At the r²SCAN level, tantalum incorporated on the hafnium sublattice (Ta_Hf) in Heusler HfNi2Sn (1 out of 8) shows a density of states within about 0.4 eV of the Fermi energy of 0.464 states/eV per atom.
According to GGA-PBEsol, the (1 1 0) face of Hf4 Mn1 Rh3 (P4/mmm) (11.4 Å thick film) has a surface energy σ of 1.98 J/m2.
According to r²SCAN, a (11-20) surface slab of Co2 Ir1 Ni1 (about 8 Å thick, with ruthenium in place of the outermost cobalt) (remark: doubtful: this method may have relaxed the cell to another structure than the given one) has a work function φ of 4.64 eV.
At the PET-OMat-S (machine-learned potential) level, palladium incorporated on the copper sublattice (Pd_Cu) in Au1 Cu1 Rh2 Sc4 (R-3m) (1 out of 4) shows an energy of substitution of -1.21 eV.
At the MACE-MPA-0 (machine-learned potential) level, Al1 Bi4 Ga3 S8 (P-1) shows a transverse acoustic velocity v_T in polycrystalline form of 1.966 km/s and a Debye temperature from elastic constants of 231.5 K.
According to DFT-LDA, CaYCuTe3 (Cmcm) has a calculated largest gap near E_F of 0.490 eV and a calculated energy gap between occupied and unoccupied states of 0.490 eV.
According to HSE, the (110) surface of HC2N3 (Cmc21) (7.7 Å film) has an E_vac − E_VBM of 7.42 eV.
At the TM level, Fe1 Na4 O3 (Cc) shows a largest on-site spin moment of 3.335 μ_B.
According to rVV10, platinum incorporated on the nickel sublattice (Pt_Ni) in Ni2 P1 Te2 (P6_3/mmc) (1 out of 12) has an energy of substitution of -0.01 eV.
According to r²SCAN+rVV10, the (0 0 1) face of Ni1 Pt2 (I4_1/amd) (17.1 Å thick film) has a surface energy σ of 2.79 J/m2.
According to GGA-PBEsol, the (0 1 0) face of Br1 H1 In1 (C2/m) (13.1 Å thick film) has an E_vac − E_VBM of 5.42 eV.
At the r²SCAN level, the (0 0 1) face of Si6 Ta1 Ti2 (C222) (6.5 Å thick film) shows a calculated energy band gap of 0.00 eV.
According to MACE-MPA-0 (machine-learned potential), Mn4BeSn7 (Imm2) (far pair) has a pair interaction energy (negative = attractive) of -0.078 eV.
At the GGA-PBEsol level, Cr1 K1 Li1 Se4 Ti1 (P2/m) shows a magnetic moment of 0.50 μB/atom.
At the HSE level, a neutral iridium antisite on the zirconium site (Ir_Zr) in Ir5 P1 Zr1 (P4/mmm) (28-atom supercell) shows a density of states within about 0.4 eV of the Fermi energy of 0.432 states/eV per atom.
According to HSE, the (1 0 0) face of Al1 I4 Na1 (I-4) (7.1 Å thick film) has a calculated energy band gap of 5.09 eV.
According to GGA-PBEsol, the (100) surface of TiW2Mn (P4/nmm) (6.5 Å film) (remark: doubtful) has a surface energy σ of 3.22 J/m2.
According to SOGGA, Al3 Co1 Ru2 (P-3m1) (remark: doubtful: it includes the strain energy of another functional's geometry) has an E_f of -0.61 eV atom⁻¹.
According to r²SCAN, a neutral native lithium interstitial (Li_i) in elpasolite-type K2LiFeF6 (30-atom supercell) has a total magnetic moment per cell of 14 μ_B and a largest on-site spin moment of 4.055 μ_B.
According to GGA-PBEsol, the (1 0 0) face of Au2 Si2 Tb1 (I4/mmm) (6.4 Å thick film) has a surface energy σ of 1.31 J/m2.
At the r²SCAN level, a neutral Pt vacancy in PtNi3Al4 (I4/mmm) (32-atom cell) shows a density of states within about 0.4 eV of the Fermi energy of 0.420 states/eV per atom.
According to AM05, a neutral vacant iron site (Va_Fe) (site 2 of 3) in Fe5 Hf6 Ni1 (Immm) (24-atom supercell) has a density of states within about 0.4 eV of the Fermi energy of 0.683 states/eV per atom.
According to r²SCAN, the (0 1 0) face of Pb7 S5 Se2 (P-1) (8.5 Å thick film) has a surface energy σ of 0.42 J/m2.
At the HSE level, indium incorporated on the lead sublattice (In_Pb) (next to 1 Se and 5 Te) in ordered PbSe0.25Te0.75 (P-1) (1 out of 16) (remark: doubtful: it includes the strain energy of another functional's geometry) shows an energy of substitution of 0.59 eV.
According to AK13, Lu substituting for Hf (site 2 of 2) in Sr3CaHf4O12 (Pm) (1 in 8) has a calculated largest gap near E_F of 4.929 eV and a calculated energy gap between occupied and unoccupied states of 0.000 eV.
According to TM, palladium incorporated on the indium sublattice (Pd_In) in damiaoite (PtIn2) (1 out of 16) (remark: doubtful: it includes the strain energy of another functional's geometry) has an energy of substitution of 0.65 eV.
At the HSE level, the (0 1 0) face of Ga1 Te5 Y6 (C2/m) (6.4 Å thick film) shows a calculated energy band gap of 0.00 eV.
At the HSE level, a neutral Cs vacancy (site 2 of 2) in CsC (P31m) (36-atom cell) shows a calculated largest gap near E_F of 3.715 eV, a total magnetic moment per cell of 1 μ_B and a largest on-site spin moment of 0.036 μ_B.
According to r²SCAN, the (11-20) face of O1 Sr1 Te1 Zn1 (P6_3mc) (10.4 Å thick film) has an electron affinity (EA) of 1.98 eV.
At the PET-MAD-S 1.6 (machine-learned potential) level, Ag12 Al1 Ga1 In2 (I4/mmm) shows a transverse acoustic velocity v_T in polycrystalline form of 1.372 km/s and a Debye temperature from elastic constants of 177.3 K.
At the N12 level, a nanosheet of Br1 Cl1 O2 Sc2 (Pmm2) (N = 2 layers) shows an average electron effective mass of 1.23 mₑ.
At the B3LYP level, silicon incorporated on the germanium sublattice (Si_Ge) in chalcopyrite MgGeAs2 (1 out of 8) shows a calculated largest gap near E_F of 1.592 eV and a calculated energy gap between occupied and unoccupied states of 1.592 eV.